ScPd2In4 [P4/mmm], Sc 2p core level, reference: scandium, in space group 194 by DFT (r2SCAN) → Fermi-level-referenced binding energy (BE) 398.53 eV, shift in binding energy 0.23 eV, initial-state shift 0.28 eV, core-level shift due to final-state effects -0.06 eV
SrInAs [Pnma], n-type carriers by HSE06 + SOC → Seebeck coefficient S at T = 300 K and doping concentration 1e+18 cm⁻³ -6 uV/K, Seebeck coefficient S at T = 300 K and doping concentration 1e+19 cm⁻³ -7 uV/K, Seebeck coefficient S at T = 300 K and doping concentration 1e+20 cm⁻³ -12 uV/K, Seebeck coefficient S at T = 300 K and doping concentration 1e+21 cm⁻³ -24 uV/K